DFT results

According to DFT-LDA, Ir₂Cu₂Pt (C2/m) has a DOS within ~0.2 eV of E_F of 0.690 states/eV per atom. According to rMS-RPBEl, Ba₂Sr₂Ag (P4/mmm) has a cell volume per atom of 55.9 Å3/atom.